Simulation summary

r2SCAN ΔSCF on r2SCAN+rVV10 geometries gives a C atom (bonded to 3 H and N; one of 8 alike) of intact adsorbed Hf(NMe2)4 on a-Si2N2O carrying 1.7 NH2, 3.4 OH and 3.4 NH groups per square nanometre (coverage 0.85 per nm²) (remark: its lab check passed, but had no case like this; one small patch, and a learned potential made the glass; the surface is metastable, as it has a lower form) an EB(C 1s) (adsorbate-free surface E_vac = 0, calibrated to one experimental line) of 290.51 eV.
harmonic transition-state theory on rev-vdW-DF2 predicts that the W(110) surface reaction step WCl5(s) + Si(CH3)3(s) → WCl4(s) + SiCl(CH3)3(s), with (s) denoting an adsorbed surface species (remark: this method missed its lab check on barriers; only an estimate, as no saddle converged) has a log10 of the forward rate constant in s⁻¹ at 200 °C, per site at unit coverages of -10.4, a log10 of the forward rate constant in s⁻¹ at 300 °C, per site at unit coverages of -5.8, a log10 of the forward rate constant in s⁻¹ at 400 °C, per site at unit coverages of -2.5 and a log10(k_rev/s⁻¹) at 300 °C, per site at unit coverages of -1.4.
HSE06 predicts that Ir at the Zr position (IrZr) in monoclinic zirconia (charge +1, spin 1, about C1 symmetry, nucleus: O with 1 Ir at 2.05 Å and 3 Zr at 2.22 to 2.52 Å, 2.05 Å from the atom with the most spin) (remark: the ground state is unsure) has an isotropic ¹⁷O hyperfine constant A_iso of -3.47 MHz, an anisotropic ¹⁷O hyperfine coupling constant b (A∥ = a + 2b) of -5.93 MHz, an oxygen-17 quadrupole coupling constant (QCC) of -5.00 MHz, an EFG asymmetry parameter η of 0.54, a N↑ − N↓ in the atom's Voronoi cell of 0.065 electrons and an atomic s spin population ρs (PAW sphere) of 0.001 electrons.
r2SCAN+rVV10 predicts that Y single atom on a free-standing 1H-MoSe2 monolayer with a single O-for-Se substitution in the top Se layer (remark: not checked against measurements; assumes that the spin changes freely) has a penetration barrier through the sheet from the most stable site of 2.73 eV.
r2SCAN predicts that an In atom (bonded to 5 O; 3.86 Å from the defect) at interstitial H (charge -1; as H on metal; nearest metals In at 1.9 Å, In at 2.0 Å, In at 2.8 Å, In at 3.3 Å and In at 3.6 Å) in amorphous In2O3 (remark: such values missed their lab check, which had only other elements; a learned potential made the glass; usually not the lowest form at this charge) has a ¹¹⁵In C_Q of 91 MHz and an EFG asymmetry parameter η of 0.62.
PBEsol predicts that monoclinic P21/c ZrO2 co-doped with Ga (9.38%) and V (9.38%) on the cation sublattice (stress-free, one quasi-random Zr26Ga3V3O64 cell) (remark: not checked against measurements) has a smallest pseudocubic lattice constant of 5.091 angstrom, an intermediate pseudo-cubic cell parameter of 5.104 angstrom and a long-axis lattice parameter of the pseudocubic cell of 5.343 angstrom.
ωB97M-V with measured sublimation enthalpies and rev-vdW-DF2's formation energy of the solid gives the reaction 2 Ni(CH2CHCH2)Cp(g) + 31 Al(CH3)2Cl(g) → Ni2Al3(s) + 25/2 AlCp(g) + 31/2 Al(CH3)Cl2(g) + 97/2 H2(g) (remark: this method missed its lab check) a ΔH_rxn(298 K) of 30.42 eV.
r2SCAN + defect scattering theory gives the rearranged defect that started as N on the Al site in Al3Ir intermetallic (space group P63/mmc) (begun on the 4f Al site) (remark: not checked against measurements; the lattice has imaginary phonons in one or more functionals; may not be converged with the cell's size; a host atom left its site as it relaxed; may depend on the cell's size) an orientationally averaged specific residual resistivity (dilute limit) of 80.1 μΩ cm per at.%, an a-axis residual resistivity per atomic percent in the dilute limit of 76.3 μΩ cm per at.% and an out-of-plane (c-axis) residual resistivity per at.%, dilute limit of 87.5 μΩ cm per at.%.
HSE06 gives a Si dangling bond (backed by two N and one O) with As in place of the Si near the interface of Si2N2O on Si(001) (3.4 Å into the amorphous Si2N2O from interface 2) (remark: one site in one model; not checked against measurements) a passivation reaction energy (negative if exothermic) exchanging atoms with grey As and Si (Fermi level at mid-gap of Si) of 2.67 eV.
rev-vdW-DF2 gives the reaction HfH(Cp)* → HfH* + (Cp)* on Hf/N-terminated HfN(100) a r(Hf···C) of the scissile bond in the transition structure of 3.96 angstrom, an absolute value of the transition-state imaginary frequency, frozen slab of 93 cm-1, a net QTAIM charge on the adsorbate in the transition state of -0.73 e and a zero-point energy correction to the forward activation energy of -0.04 eV.
r2SCAN+rVV10 predicts that the reaction Ga-O + H2 → Ga-H + H-O of one molecule with one Ga-O bond in amorphous phase of Ga2O3 (at one 1.78 Å bond picked for a low transition state and for a low product, with the attacked Ga bonded to 4 O, and the leaving O to 2 Ga at an angle of 140° to the bond) (remark: a learned potential made the glass; other bonds change too; reducing the cations instead may be far more favourable; the attacked bond doesn't fully break) has a ΔZPE of reaction (vs. free molecule + bare glass) of 0.24 eV.
PBE0-D3(BJ)//ωB97X-D3(BJ) predicts that the gas-phase dissociative ionization e⁻ + CrO2H(NMe2) → CrO2H + NMe2⁺ (rearranged) + 2 e⁻ (remark: not checked against measurements; the double hybrid and the other functionals disagree) has a thermodynamic threshold (T = 0 K) of 9.02 eV.
rev-vdW-DF2 gives the band of the antisymmetric C-H stretch of CH3 bonded to C (4 modes per cell) at the reacting site after the step AlMe2(OiPr) → AlMe(OiPr)* + Me* on clean Mo(110) (1.1 nm² cell) (remark: not checked against measurements; the product may have lower forms) an IIR per cell (E ⊥ surface) of 11 km/mol.
r2SCAN on r2SCAN+rVV10 geometries gives a surface Hf atom (bonded to 6 O, and to Cl of the adsorbate; 1.3 Å below the adsorbate-free surface's top heavy atom; one of 3 alike) beside the adsorbed product of the step SiCl4 → SiCl3* + Cl* on clean monoclinic HfO2(-111) surface (coverage 0.76 per nm²) (remark: the product may have lower forms) a Bader charge on Hf in the ground state of 2.62 e, a q_Bader(Hf) with the core hole (hole charge included) of 2.74 e and a peak-to-peak variation of the initial-state hafnium 4f7/2 shift among like atoms of 0.41 eV.
optB88-vdW on rev-vdW-DF2 geometries gives an ordered monolayer of the phosphonic acid C8H19O3P (R-PO(OH)2 → RPO3H* + ½ H2, R = octyl) on clean Pt(111) (4.28 molecules per nm², 2 per cell) (remark: not checked against measurements; includes a rearrangement of the surface) a ΔE_rxn per molecule (vs uncoated surface + gas, negative if favourable) of -1.79 eV.
binary-encounter-Bethe (BEB) theory on G0W0 levels//ωB97X-D3(BJ) predicts that gaseous SiBr3 (name: tribromosilyl radical) (remark: not checked against measurements) has a total electron-impact ionization cross section at 10 eV of 0.125 Å², a total electron-impact ionization cross section at 12 eV of 0.786 Å², a total electron-impact ionization cross section at 15 eV of 3.48 Å², a total electron-impact ionization cross section at 20 eV of 7.66 Å², a total electron-impact ionization cross section at 30 eV of 12.6 Å² and a total electron-impact ionization cross section at 50 eV of 15.7 Å².
HSE06 on r2SCAN geometries predicts that an O atom (bonded to 3 In and 1 Zn; 2.92 Å from the defect) at an O vacancy holding one H (charge +1; as H on metal; the missing O was bonded to 2 In and 2 Zn; nearest metals Zn at 1.9 Å, In at 2.1 Å, Zn at 2.6 Å, In at 3.0 Å and In at 3.6 Å) in amorphous In-Zn mixed oxide with a molar In-to-Zn ratio of 1:1 (remark: such values missed their lab check; a learned potential made the glass) has a ¹⁷O quadrupolar coupling constant C_Q of -3.66 MHz.
r2SCAN+rVV10 predicts that MoO2Cl2 adsorbed on zinc-blende ZnS(110), with one H2S for each top Zn, a third of them split into SH and H (coverage 0.82 per nm², intact) has a sum of the net atomic Bader charges over the adsorbate of -0.21 e and an adsorption-induced change in vacuum level, ΔE_vac of 0.58 eV.
r2SCAN with half a core hole gives an O atom (neighbours Ga at 1.87 Å (which has 4 O), Ga at 1.89 Å (4 O), Zn at 2.08 Å (4 O), Zn at 2.10 Å (4 O)) in amorphous Ga-Zn oxide (Ga:Zn = 1:2) (defect-free, quenched sample 7, 1 eV broadening, energy scale calibrated to ZnO's measured peak) (remark: not checked against measurements; a learned potential made the glass) an O K-edge XAS peak cross-section (1st of 4 peaks) of 1.44 Mb, an absolute height of the 2nd of 4 peaks in the oxygen K-edge absorption spectrum of 1.32 Mb, an O K-edge XANES peak cross-section (peak 3 of 4) of 0.44 Mb and an O K-edge absorption cross section at the 4th of 4 peaks of 0.41 Mb.
optB88-vdW//rev-vdW-DF2 gives the surface reaction Si3H8* → SiH3SiH2SiH2* + H* on silicon-terminated Mo3Si(110) precovered with 3.7 PF3/nm² (1.35 nm² cell) (remark: not checked against measurements; the layer rearranges into a higher form than its reference, and a lower one may exist) a ΔE_rxn (species adsorbed separately) of -0.13 eV.
ωB97X-D3(BJ) gives the gas-phase ligand exchange RuH2(O)F2 + SiH4 → RuH3(O)F + SiH3F a r(Si–F) for the bond formed in the second product of 1.61 angstrom, a Mayer bond order of the new Si-F bond in the second product of 1.06 and a q_Hirshfeld(Si) in product 2 of 0.43 e.
r2SCAN gives an O atom (bonded to 3 In and 1 Ga at 2.04 to 2.21 Å) in amorphous In-Ga oxide (In:Ga = 3:1) (defect-free, quenched sample 6) (remark: such values missed their lab check; a learned potential made the glass) a ¹⁷O quadrupolar coupling constant C_Q of 1.83 MHz and an EFG asymmetry parameter η of 0.78.
r2SCAN gives a Zn atom (bonded to 4 O; 2.32 Å from the defect) at interstitial H (charge +1; as a hydroxyl; nearest metals Zn at 2.3 Å, Zn at 2.4 Å, In at 2.7 Å, Zn at 2.9 Å and Zn at 3.2 Å) in amorphous In-Zn oxide (In:Zn = 1:3) (remark: such values missed their lab check; a learned potential made the glass; includes a lasting rearrangement of the glass) a ⁶⁷Zn quadrupole coupling constant (C_Q) of 32.5 MHz and an EFG asymmetry parameter η of 0.50.
transition-state theory with Eckart tunneling on ωB97M-V//ωB97X-D3(BJ) predicts that the protonolysis reaction Ga(CH3)3 + (CH3)2NNH2 → Ga(CH3N(CH3)NH)(CH3)2 + CH4 in the gas phase (remark: this method missed its lab check on rates) has a log10(k∞/cm³ molecule⁻¹ s⁻¹) at 100 °C of -23.0, a log10(k∞/cm³ molecule⁻¹ s⁻¹) at 200 °C of -21.5, a log10(k∞/cm³ molecule⁻¹ s⁻¹) at 300 °C of -20.4 and a log10(k∞/cm³ molecule⁻¹ s⁻¹) at 400 °C of -19.5.
r2SCAN gives an H atom (of a hydroxyl; nearest O at 0.985 and 1.74 Å; its O has In at 2.17 Å (which has 6 O), In at 2.29 Å (5 O), In at 2.38 Å (6 O)) at interstitial H (charge -1; as a hydroxyl; nearest metals In at 2.4 Å, Ga at 2.4 Å, In at 2.6 Å, In at 2.6 Å and In at 3.1 Å) in amorphous In-Ga oxide (In:Ga = 2:1) (remark: such values missed their lab check, which had only other elements; a learned potential made the glass; metals trap two of the electrons, and in HSE06 such forms are almost never as stable as charge +1; includes a lasting rearrangement of the glass) a ²H QCC (C_Q) of 0.231 MHz and an EFG asymmetry parameter η of 0.07.
G0W0@ωB97X-D3(BJ)//ωB97X-D3(BJ) gives gaseous Ti(NMe2)(OH)3 (name: (dimethylamido)trihydroxotitanium) (remark: not checked against measurements) a binding energy of occupied level 1, counted from the highest, with levels of like energy grouped of 8.7 eV, a binding energy of occupied level 2, counted from the highest, with levels of like energy grouped of 11.0 eV, a binding energy of occupied level 3, counted from the highest, with levels of like energy grouped of 11.4 eV, a binding energy of occupied level 4, counted from the highest, with levels of like energy grouped of 11.5 eV, a binding energy of occupied level 5, counted from the highest, with levels of like energy grouped of 11.8 eV and a binding energy of occupied level 6, counted from the highest, with levels of like energy grouped of 12.2 eV.
r2SCAN on HSE06 geometries predicts that a Bi-vacancy complex (BiGe–VGe) in germanium (at the measured lattice, charge 0, spin 1/2, about Cs symmetry, nucleus: Ge with 4 Ge at 2.45 to 2.48 Å, 2.48 Å from the atom with the most spin, mean of 2 alike) (remark: probably depends on the cell's size; sensitive to the k-mesh) has a N↑ − N↓ in the atom's Voronoi cell of 0.041 electrons.
ωB97M-V/SMD//B3LYP-D4 gives the aqueous cleavage of the Si-O bond of Si(SiH3)3-OH (a cluster model of silicon) by F⁻ (3 further explicit waters, etchant at 1 mol/L, associative path) (remark: this method missed its lab check; the change with temperature is unreliable; rough, as its top isn't a saddle) a common logarithm of the transition-state theory (TST) rate per bond per second in 1 molar etchant at 80 °C of -1.0.
HSE06 gives N substituting for O near the a-Al2O3/a-InGa3Zn2O8 interface (6.3 Å into the amorphous InGa3Zn2O8 from interface 1, at a site bonded to 1 Ga + 2 In + 1 Zn) (remark: one site in one model; this method missed its lab check) a 14N isotropic hyperfine interaction at the main spin-bearing atom, charge state 0 of 26.4 MHz.
r2SCAN on r2SCAN+rVV10 geometries gives one H2O molecule in amorphous GeSe (at one cell's bottleneck, in a ring of 8 Ge and 6 Se atoms, centred 2.29 Å from the nearest atom of the undisturbed glass, closest contact O to Ge 2.09 Å) (remark: not checked against measurements; a learned potential made the glass; a lower path may be missing) an Ea for permeation (highest transition state on the easiest route through the glass vs. the free gas) of 0.72 eV and a diffusion activation energy ED (maximum along the most favourable pathway through the glass, measured from the most stable site) of 1.06 eV.
r2SCAN with half a core hole gives an O atom (of a hydroxyl; neighbours Ga at 1.92 Å (which has 5 O), Zn at 2.09 Å (4 O), Zn at 2.13 Å (4 O); H at 0.979 Å; 0.98 Å from the defect) at interstitial H (charge +1; as a hydroxyl; nearest metals Zn at 2.4 Å, Zn at 2.4 Å, Zn at 2.4 Å, Ga at 2.4 Å and In at 2.7 Å) in a-InGaZnO4 at a low density of 5.53 g/cm³ (1 eV broadening, energy scale calibrated to ZnO's measured peak) (remark: not checked against measurements; a learned potential made the glass) an O K-edge XAS peak cross-section (1st of 2 peaks) of 1.17 Mb and an absolute height of the 2nd of 2 peaks in the oxygen K-edge absorption spectrum of 1.92 Mb.
rev-vdW-DF2 gives the reaction AlCl2F* → AlCl2* + F* on Al-terminated NiAl(100) (remark: this method puts whole depositions too far uphill) a ΔE_rxn (species adsorbed separately) of 0.13 eV.